Compound & Method & Minimum adsorbate–surface C–Hf distance [angstrom] & Maximum C-C bond length within the adsorbate [angstrom] \\
\hline
CH3C(CH2)CH3 adsorbed on Hf/N-terminated HfN(100) & rev-vdW-DF2 & 2.29 & 1.56 \\